DFT results

When La4Si2O7S3 [I41/amd] is calculated with r2SCAN, the avg. Bader vol. (La) is 18.9 Å³, the avg. Bader vol. (Si) is 2.8 Å³, the avg. Bader vol. (O) is 14.2 Å³ and the avg. Bader vol. (S) is 28.7 Å³. We ran r2SCAN on ErPtSi [Pnma] and found that its avg. Bader vol. (Er) is 14.6 Å³, its avg. Bader vol. (Pt) is 24.4 Å³ and its avg. Bader vol. (Si) is 15.4 Å³. When ZrCo6Si4 [P-6m2] is calculated with r2SCAN, the avg. Bader vol. (Zr) is 13.1 Å³, the avg. Bader vol. (Co) is 11.8 Å³ and the avg. Bader vol. (Si) is 11.3 Å³. We ran r2SCAN+rVV10 on C4H11AuBIN2 [P-1] and found that its avg. Bader vol. (N) is 13.0 Å³, its avg. Bader vol. (H) is 7.2 Å³, its avg. Bader vol. (Au) is 28.8 Å³, its avg. Bader vol. (B) is 2.4 Å³, its avg. Bader vol. (C) is 9.8 Å³ and its avg. Bader vol. (I) is 50.3 Å³. When Mg6In5Sn [Immm] is calculated with r2SCAN, the avg. Bader vol. (Mg) is 8.2 Å³, the avg. Bader vol. (In) is 36.8 Å³ and the avg. Bader vol. (Sn) is 40.4 Å³. When Zn3Al4 [C2/m] is calculated with r2SCAN, the avg. Bader vol. (Zn) is 17.2 Å³ and the avg. Bader vol. (Al) is 14.7 Å³. We ran r2SCAN+rVV10 on Ba8RhPt3 [R-3m] and found that its avg. Bader vol. (Ba) is 43.8 Å³, its avg. Bader vol. (Rh) is 41.8 Å³ and its avg. Bader vol. (Pt) is 43.2 Å³. We ran r2SCAN+rVV10 on Cs3Rb2KH6 [C2/m] and found that its avg. Bader vol. (Cs) is 41.2 Å³, its avg. Bader vol. (Rb) is 31.7 Å³, its avg. Bader vol. (K) is 25.1 Å³ and its avg. Bader vol. (H) is 20.3 Å³. We ran r2SCAN on Ga2Ti2O7 [P21/c] and found that its avg. Bader vol. (Ga) is 8.1 Å³, its avg. Bader vol. (Ti) is 8.0 Å³ and its avg. Bader vol. (O) is 15.1 Å³. We ran r2SCAN on Hf2MoRu [P4/mmm] and found that its avg. Bader vol. (Hf) is 13.8 Å³, its avg. Bader vol. (Mo) is 20.3 Å³ and its avg. Bader vol. (Ru) is 21.8 Å³. We ran r2SCAN on Sr5Au2In [I4/mcm] and found that its avg. Bader vol. (Sr) is 24.9 Å³, its avg. Bader vol. (Au) is 43.0 Å³ and its avg. Bader vol. (In) is 71.2 Å³. When W2CrMn5B2 [P4/mbm] is calculated with r2SCAN, the avg. Bader vol. (W) is 15.2 Å³, the avg. Bader vol. (Cr) is 11.2 Å³, the avg. Bader vol. (Mn) is 10.5 Å³ and the avg. Bader vol. (B) is 9.0 Å³. When BaSc2Pt9 [R-3m] is calculated with r2SCAN, the avg. Bader vol. (Ba) is 21.3 Å³, the avg. Bader vol. (Sc) is 11.4 Å³ and the avg. Bader vol. (Pt) is 19.5 Å³. We ran r2SCAN+rVV10 on KLiRuBr6 [P312] and found that its avg. Bader vol. (K) is 22.1 Å³, its avg. Bader vol. (Li) is 3.7 Å³, its avg. Bader vol. (Ru) is 14.1 Å³ and its avg. Bader vol. (Br) is 37.8 Å³. We ran r2SCAN+U on SrCo4O8 [C2/m] and found that its avg. Bader vol. (Sr) is 19.4 Å³, its avg. Bader vol. (Co) is 6.9 Å³ and its avg. Bader vol. (O) is 13.0 Å³. When L10 PtZn is calculated with r2SCAN, the avg. Bader vol. (Pt) is 18.4 Å³ and the avg. Bader vol. (Zn) is 9.9 Å³.